{"compound": "regular Si-Si bond with added H and F near the interface of SiO2 on Si0.75Ge0.25(001) strained to Si", "system": "1.6 angstroms inside the Si0.75Ge0.25 from interface 1", "method": "HISS", "remark": "one site in one model; its depth differs with its charge; not checked against measurements", "binding energy of H and F relative to the free atoms (positive = bound), charge 0 in initial and final configurations [eV]": 6.94, "binding energy (positive if bound) relative to a free H atom and a free F atom (Fermi level at the VBM of Si0.75Ge0.25) [eV]": 6.94, "binding energy (positive if bound) relative to a free H atom and a free F atom (Fermi level at mid-gap of Si0.75Ge0.25) [eV]": 6.94, "binding energy (positive if bound) relative to a free H atom and a free F atom (Fermi level at the CBM of Si0.75Ge0.25) [eV]": 6.94}